Task: estimate the r²SCAN result for Pt4Ca2Ge3As (P-4m2, No. 115).
Answer: imaginary part of the interband dielectric function at 0.5 eV 60, imaginary part of the interband dielectric function at 0.75 eV 47, imaginary part of the interband dielectric function at 1 eV 36, imaginary part of the interband dielectric function at 1.25 eV 32, imaginary part of the interband dielectric function at 1.5 eV 20 and imaginary part of the interband dielectric function at 2 eV 12

Task: estimate the r²SCAN result for ZnNi4Ca (P-6m2, No. 187).
Answer: imaginary part of the interband dielectric function at 3 eV 9.6 and imaginary part of the interband dielectric function at 5 eV 5.9

Task: estimate the r²SCAN result for LaCo3Cu2 (P6/mmm).
Answer: imaginary part of the interband dielectric function at 0.5 eV 44, imaginary part of the interband dielectric function at 0.75 eV 33, imaginary part of the interband dielectric function at 1 eV 32, imaginary part of the interband dielectric function at 1.25 eV 33, imaginary part of the interband dielectric function at 1.5 eV 27 and imaginary part of the interband dielectric function at 2 eV 29

Q: What does r²SCAN give for W6NbTa5 (Immm, No. 71)?
A: The imaginary part of the interband dielectric function at 0.5 eV is 21, the imaginary part of the interband dielectric function at 0.75 eV is 19, the imaginary part of the interband dielectric function at 1 eV is 21, the imaginary part of the interband dielectric function at 1.25 eV is 21, the imaginary part of the interband dielectric function at 1.5 eV is 22 and the imaginary part of the interband dielectric function at 2 eV is 15.

Task: estimate the r²SCAN result for beta-AuTi3.
Answer: imaginary part of the interband dielectric function at 3 eV 11 and imaginary part of the interband dielectric function at 5 eV 6.5

Q: What does r²SCAN give for Nb12RuSn3 (Pmmm)?
A: The imaginary part of the interband dielectric function at 0.5 eV is 124, the imaginary part of the interband dielectric function at 0.75 eV is 71, the imaginary part of the interband dielectric function at 1 eV is 55, the imaginary part of the interband dielectric function at 1.25 eV is 50, the imaginary part of the interband dielectric function at 1.5 eV is 41 and the imaginary part of the interband dielectric function at 2 eV is 28.

Q: What does r²SCAN give for half-Heusler SnPtMn (F-43m, No. 216)?
A: The imaginary part of the interband dielectric function at 3 eV is 9.9 and the imaginary part of the interband dielectric function at 5 eV is 6.5.

Q: What does r²SCAN give for Al8Mg3Ca (P3m1, No. 156)?
A: The imaginary part of the interband dielectric function at 3 eV is 11 and the imaginary part of the interband dielectric function at 5 eV is 2.5.

Task: estimate the r²SCAN result for Rh2Sm3 (R-3, No. 148).
Answer: imaginary part of the interband dielectric function at 0.5 eV 78, imaginary part of the interband dielectric function at 0.75 eV 43, imaginary part of the interband dielectric function at 1 eV 32, imaginary part of the interband dielectric function at 1.25 eV 31, imaginary part of the interband dielectric function at 1.5 eV 25 and imaginary part of the interband dielectric function at 2 eV 27

Q: What does r²SCAN give for Ir2HfIn (I4/mmm)?
A: The imaginary part of the interband dielectric function at 0.5 eV is 2.0, the imaginary part of the interband dielectric function at 0.75 eV is 4.9, the imaginary part of the interband dielectric function at 1 eV is 9.9, the imaginary part of the interband dielectric function at 1.25 eV is 11, the imaginary part of the interband dielectric function at 1.5 eV is 11 and the imaginary part of the interband dielectric function at 2 eV is 14.

Q: What does r²SCAN give for In5ZnCa2 (I4/mmm, No. 139)?
A: The imaginary part of the interband dielectric function at 0.5 eV is 100, the imaginary part of the interband dielectric function at 0.75 eV is 62, the imaginary part of the interband dielectric function at 1 eV is 65, the imaginary part of the interband dielectric function at 1.25 eV is 52, the imaginary part of the interband dielectric function at 1.5 eV is 34 and the imaginary part of the interband dielectric function at 2 eV is 14.

Task: estimate the r²SCAN result for GaCuIrCa2 (Imm2, No. 44).
Answer: imaginary part of the interband dielectric function at 3 eV 9.6 and imaginary part of the interband dielectric function at 5 eV 4.2

Q: What does r²SCAN give for Sr2Zn2In (C2/c)?
A: The imaginary part of the interband dielectric function at 3 eV is 6.1 and the imaginary part of the interband dielectric function at 5 eV is 4.1.

Task: estimate the r²SCAN result for SrRhAgP (P4/nmm).
Answer: imaginary part of the interband dielectric function at 3 eV 6.2 and imaginary part of the interband dielectric function at 5 eV 4.8

Q: What does r²SCAN give for Ga4Sc3Ca (P4/mmm, No. 123)?
A: The imaginary part of the interband dielectric function at 0.5 eV is 7.1, the imaginary part of the interband dielectric function at 0.75 eV is 14, the imaginary part of the interband dielectric function at 1 eV is 26, the imaginary part of the interband dielectric function at 1.25 eV is 31, the imaginary part of the interband dielectric function at 1.5 eV is 30 and the imaginary part of the interband dielectric function at 2 eV is 24.

Q: What does r2SCAN+rVV10 give for NbPd2Se3 (P21/m)?
A: The imaginary part of the interband dielectric function at 0.5 eV is 25, the imaginary part of the interband dielectric function at 0.75 eV is 13, the imaginary part of the interband dielectric function at 1 eV is 8.8, the imaginary part of the interband dielectric function at 1.25 eV is 9.7, the imaginary part of the interband dielectric function at 1.5 eV is 11 and the imaginary part of the interband dielectric function at 2 eV is 11.

Task: estimate the r²SCAN result for HfNiC (P-62m).
Answer: imaginary part of the interband dielectric function at 0.5 eV 53, imaginary part of the interband dielectric function at 0.75 eV 27, imaginary part of the interband dielectric function at 1 eV 22, imaginary part of the interband dielectric function at 1.25 eV 24, imaginary part of the interband dielectric function at 1.5 eV 23 and imaginary part of the interband dielectric function at 2 eV 13

Task: estimate the r²SCAN result for Zn3Rh3Sb (R-3m, No. 166).
Answer: imaginary part of the interband dielectric function at 3 eV 7.5 and imaginary part of the interband dielectric function at 5 eV 6.9

Q: What does r²SCAN give for ErCuGe (P63mc)?
A: The imaginary part of the interband dielectric function at 0.5 eV is 3.4, the imaginary part of the interband dielectric function at 0.75 eV is 13, the imaginary part of the interband dielectric function at 1 eV is 12, the imaginary part of the interband dielectric function at 1.25 eV is 12, the imaginary part of the interband dielectric function at 1.5 eV is 16 and the imaginary part of the interband dielectric function at 2 eV is 42.

Task: estimate the r²SCAN result for Ni4VNb4P4 (I4/m, No. 87).
Answer: imaginary part of the interband dielectric function at 3 eV 16 and imaginary part of the interband dielectric function at 5 eV 11

Q: What does r²SCAN give for Zn2PdMg5 (I4/mcm, No. 140)?
A: The imaginary part of the interband dielectric function at 3 eV is 5.8 and the imaginary part of the interband dielectric function at 5 eV is 2.0.

Q: What does r²SCAN give for Pt5Mg6 (Cmmm, No. 65)?
A: The imaginary part of the interband dielectric function at 0.5 eV is 94, the imaginary part of the interband dielectric function at 0.75 eV is 55, the imaginary part of the interband dielectric function at 1 eV is 39, the imaginary part of the interband dielectric function at 1.25 eV is 28, the imaginary part of the interband dielectric function at 1.5 eV is 18 and the imaginary part of the interband dielectric function at 2 eV is 12.

Q: What does r2SCAN+rVV10 give for MoBiS (C2/m, No. 12)?
A: The imaginary part of the interband dielectric function at 3 eV is 18 and the imaginary part of the interband dielectric function at 5 eV is 11.

Q: What does r²SCAN give for Ti3AuS6 (R-3, No. 148)?
A: The imaginary part of the interband dielectric function at 0.5 eV is 12, the imaginary part of the interband dielectric function at 0.75 eV is 8.4, the imaginary part of the interband dielectric function at 1 eV is 12, the imaginary part of the interband dielectric function at 1.25 eV is 14, the imaginary part of the interband dielectric function at 1.5 eV is 15 and the imaginary part of the interband dielectric function at 2 eV is 8.2.